DFT results

Task: estimate the LDA result for monoclinic TaTi$_{2}$SnSe$_{8}$ (tantalum titanium tin selenide) (P2/m) (+2.25% shear deformation between [100] and [010]).
Answer: density of electronic states g(E) within roughly 0.4 eV on either side of the Fermi level 0.386 states/eV per atom